First-principles data

When Nb2MgCu4Te8 in P-4m2, tetragonal is calculated with perturbation theory (r2SCAN), the ε_inf specified in the AMSET settings is 7.9.